{"formula": "CaY2Ag6", "sg": "P6/mmm", "case": "neutral H interstitial, 27-atom cell", "xc": "DFT-r2SCAN", "maximum change in position of a host atom [Å]": 0.239}
{"formula": "BiHgNaF6", "sg": "P3", "case": "F(i)⁰ center, 27-atom simulation cell", "xc": "DFT-HSE06", "maximum change in position of a host atom [Å]": 1.234}
{"formula": "Zr2Sn2PtS10", "sg": "P-3m1", "case": "neutral Li interstitial, 45-atom cell", "xc": "r2SCAN+D3(BJ)", "maximum change in position of a host atom [Å]": 0.228}
{"formula": "Al3In5As4Sb4", "sg": "R3m", "case": "O(i)⁰ center, 48-atom simulation cell", "xc": "DFT-r2SCAN", "maximum change in position of a host atom [Å]": 0.570}
{"formula": "Al2B4N5As", "sg": "R3", "case": "V(N)⁰ center (site 2 of 3), 48-atom simulation cell", "xc": "DFT-HSE06", "maximum change in position of a host atom [Å]": 0.257}
{"formula": "AlIn3N2As2", "sg": "Pm", "case": "As(In)⁰ center (site 2 of 6), 32-atom simulation cell", "xc": "DFT-r2SCAN", "maximum change in position of a host atom [Å]": 0.465}
{"formula": "PbGe2Br6", "sg": "R-3m", "case": "Li(i)⁰ center, 36-atom simulation cell", "xc": "r2SCAN+rVV10", "remark": "doubtful: the cells may differ in a second way, such as a distortion that only some of them made, so their differences needn't come from the stated change", "maximum change in position of a host atom [Å]": 0.194}
{"formula": "CdFrCl3", "sg": "Pm-3m", "case": "Cd(i)⁰ center, 40-atom simulation cell", "xc": "DFT-r2SCAN", "maximum change in position of a host atom [Å]": 0.579}
{"formula": "Au2KCs3P2", "sg": "Pm", "case": "Li(i)⁰ center, 32-atom simulation cell", "xc": "DFT-r2SCAN", "maximum change in position of a host atom [Å]": 0.929}
{"formula": "Hf4SSeTe6", "sg": "Pm", "case": "neutral Hf interstitial, 24-atom cell", "xc": "r2SCAN+D3(BJ)", "maximum change in position of a host atom [Å]": 0.107}
{"formula": "CdNaSbS3", "sg": "C2/c", "case": "V(S)⁰ center (6-fold site), 24-atom simulation cell", "xc": "DFT-r2SCAN", "maximum change in position of a host atom [Å]": 0.641}
{"formula": "Ni2PdMn", "sg": "P4/mmm", "case": "C(i)⁰ center, 32-atom simulation cell", "xc": "DFT-PBEsol", "maximum change in position of a host atom [Å]": 0.125}
{"formula": "Hf2Ti2CN3", "sg": "R3m", "case": "neutral N interstitial, 32-atom cell", "xc": "DFT-r2SCAN", "maximum change in position of a host atom [Å]": 0.256}
{"formula": "AlBaGe", "sg": "P6_3/mmc", "case": "Ba(i)⁰ center, 48-atom simulation cell", "xc": "DFT-r2SCAN", "maximum change in position of a host atom [Å]": 0.568}
{"formula": "Sc8As3Te3Se", "sg": "R-3m", "case": "H(i)⁰ center, 30-atom simulation cell", "xc": "DFT-r2SCAN", "maximum change in position of a host atom [Å]": 0.185}
{"formula": "SnGe4Se4Te", "sg": "Cm", "case": "Te(i)⁰ center, 30-atom simulation cell", "xc": "DFT-PBEsol", "maximum change in position of a host atom [Å]": 1.289}